Computed values

formula	space group	system	theory	remark	result
near-interface O vacancy in SiO<sub>2</sub>/4H-SiC(11-20)	-	d = 4.7 Å from interface 2 into a-SiO<sub>2</sub>, local coordination 2 × Si	HISS	one site in one model; not converged with the cell's size; the same calculation in HSE06 missed its lab check	transition level above valence band of 4H-SiC (+2/0) 1.29 eV
HfH<sub>2</sub>Cl → HfHCl + H (gas phase)	-	-	PBE0-D3(BJ)//ωB97X-D3(BJ)	not checked against measurements	bond dissociation energy at 0 K 3.10 eV
bare Ru(0001)	-	reaction [C5H6O2]H* + Hf(NMe2)4 → [C5H6O2]Hf(NMe2)3* + HNMe2 (Hf(NMe2)4 = tetrakis(dimethylamido)hafnium) at a full inhibitor layer of acetylacetone (enol) (bound by Hacac → C5H7O2* + ½ H2; 2.5 per nm²), less one molecule per cell,, 1.57 nm² cell	r2SCAN+rVV10	an unconfirmed saddle	Bader charge of the reacting O atom at the transition state -1.17 e; Bader charge of the reacting H atom at the transition state 0.63 e; Bader charge of the reacting Hf atom at the transition state 2.40 e; Bader charge of the reacting N atom at the transition state -1.25 e
polar o-phase (Pca21) HfO<sub>2</sub> (100) film with 6 layers of metal ions and vacuum on both sides	-	polar c axis, coverage of 2 H<sub>2</sub>O per 25 Å² on each face	r2SCAN+rVV10	not checked against measurements	energy relative to the bulk monoclinic (P21/c) phase and free H2O at 0 K 31.6 meV per cation; energy of the crystal that it was cut from relative to the bulk monoclinic (P21/c) phase 44.8 meV per cation
Cl/TiN(100) at a coverage of 1.4 atoms/nm² on the initially bare surface	-	recoil ejection of Cl from the surface, chlorine at the very top of the slab, attached through 1 Cl–Ti bond, recoiling perpendicularly outward, 0 K, 0.71 nm² cell	r2SCAN meta-GGA	-	length of its Cl-Ti bond to the surface (before the kick) 2.35 Å; Bader charge of the kicked Cl (before the kick) -0.71 e; mean Bader charge of the Ti bonded to it (before the kick) 1.89 e
2×1-reconstructed Si(100) with both atoms of each dimer terminated by one Cl apiece	-	inhibitor layer of aniline (bound by aniline + Cl* → C6H6N* + HCl), 1.18 nm² supercell	optB88-vdW//r2SCAN+rVV10	r2SCAN+rVV10 missed its lab check on layers' densities and losses; this layer may not form	saturation coverage (until sites run out or further molecules gain over 0.5 eV less than the first) 3.4 molecules per nm²
an O vacancy holding one H in amorphous Ga-Zn oxide (Ga:Zn = 1:1)	-	charge +1, with H bonded to Zn at 1.73 Å, Zn at 1.78 Å, Ga at 2.09 Å, and 2.53 Å from the nearest O	r2SCAN meta-GGA	a learned potential made the glass; this method's wavenumbers just missed their lab check	highest harmonic wavenumber of H 1388 cm-1; Bader charge of H -0.47 e
(Li, Al)-codoped w-ZnO with Li on 8.33% and Al on 8.33% of cation sites	-	zero pressure, one Zn<sub>40</sub>Li<sub>4</sub>Al<sub>4</sub>O<sub>48</sub> SQS	r2SCAN+rVV10	not checked against measurements	lattice constant a 3.206 Å; lattice constant c 5.143 Å
Rh-on-Rh(111) thermal ALD with a cyclopentadienyl(butadiene)rhodium dose ahead of each O<sub>3</sub> dose	-	doses: 10 Pa for 2 s then 100 Pa for 10 s, with 5 s purges	a mean-field microkinetic model on RPBE//rev-vdW-DF2 (worse than guessing on published processes)	this model missed its lab check; the precursor already loosens a ligand as it lands; the model has no sink for the precursor's carbon, so any that stays limits growth; no growth of Rh, with solid RhO2 favoured; that may be false, as this functional puts deposition too far uphill	net Rh growth per cycle (100 °C) 0.00 atoms/nm²
homogeneous gas reaction in which Rh(CH<sub>2</sub>CHCH<sub>2</sub>)(CO)<sub>2</sub> oxidatively adds HCl to afford RhH(CH<sub>2</sub>CHCH<sub>2</sub>)Cl(CO)<sub>2</sub>	-	-	ωB97X-D3(BJ)	-	Hirshfeld charge on the Rh in the first reactant 0.16 e; Cl-H distance (reacting bond in the second reactant) 1.28 Å; Cl-H Mayer bond order (reacting bond in the second reactant) 0.99; Hirshfeld charge on the Cl in the second reactant -0.13 e
wurtzite AlN with Ca on 4.17% of the cation sites and Sn on 4.17% of the cation sites	-	stress-free, one quasi-random Al44Ca2Sn2N48 cell, single domain	HSE06 hybrid DFT	not checked against measurements	piezoelectric constant e33 1.56 C/m²; piezoelectric constant e31 -0.61 C/m²; piezoelectric constant e15 -0.35 C/m²; piezoelectric constant e31,f of a clamped film -1.11 C/m²
second transition state in the aqueous cleavage of the Si-O bond of Si(CH3)(OH)2-OSiH3 (a cluster model of a low-k organosilicate) by OH⁻ with N(CH3)4⁺	-	3 further explicit waters, etchant at 1 mol/L, its parts already together, associative path; at this point: Si-O breaks	B3LYP-D4/C-PCM	-	Si-O distance (bond to the leaving group) 2.307 Å; magnitude of the imaginary frequency 168 cm-1
interstitial N at the coincidence interface of Si-terminated CoSi2(111) with β-Si3N4(0001)	-	1 solute per 0.49 nm², 4:1 surface unit cell match, twist angle 0°, Si<sub>3</sub>N<sub>4</sub> strain -1.2% and -1.2%	r2SCAN meta-GGA	this method missed its lab check; an idealized interface, with no sites tried inside the Si3N4; may not be fully relaxed; the fracture surfaces are metastable; includes a transfer of charge that parted faces wouldn't have	Rice-Wang change in the work of separation per solute atom (negative if embrittling) (solute on the Si3N4 fracture surface) 1.08 eV; change in the work of separation per area (solute on the Si3N4 fracture surface) 0.35 J/m²
InGaZnO<sub>4</sub> (amorphous)	-	Ga atom (bonded to 4 O; 3.59 Å from the defect) at an O vacancy holding one H (charge +1; as H on metal; the missing O was bonded to 1 In and 3 Zn; nearest metals Zn at 1.9 Å, Zn at 2.0 Å, In at 2.0 Å, Zn at 2.8 Å and Zn at 3.3 Å)	r2SCAN meta-GGA	not checked against measurements; a learned potential made the glass; includes a lasting rearrangement of the glass; without the cell's charged background, about 0.2 eV higher per unit of positive charge; with the core hole its sign may differ	initial-state Ga 1s binding-energy shift (relative to its element's mean in the defect-free film) -0.19 eV; initial-state Ga 1s binding-energy shift (relative to the same atom without the defect) 0.04 eV
beta-Si3N4	P63/m	Ir on Si's site, in its lowest form at each charge	r2SCAN meta-GGA	not checked against measurements	relaxation volume (charge 0) 6.7 Å³
rutile TiO<sub>2</sub> supercell (8 formula units) with 2 Zr substituting for Ti	-	one quasi-random cell, stress-free, space group P1, the ideal rutile cell's axes a ≤ b, single domain at 0 K and fixed strain	DFT (PBEsol)	the same calculation in r2SCAN+rVV10 missed its lab check; the cell is polar, so this may be a frozen ferroelectric's response; undoped rutile TiO2 comes out much too soft	mean static permittivity 110; static permittivity along a 96.9; static permittivity along b 127; static permittivity along c 108